Calculated properties

When tetragonal Pd6MnSc [P4/mmm] is calculated with r2SCAN, the magnetization M is 0.00 μ_B/atom.